First-principles data

formula  space group  case  theory  remark  distance from the Au atom to its nearest neighbour, N (charge -2) [Å]  distance from the Au atom to its nearest neighbour, N (charge -3) [Å]
YAl3N4  Cm  interstitial Au, alloy with ordered site occupancies  HSE06  the guest may have taken a host atom's site; this charge state isn't settled  2.40  2.45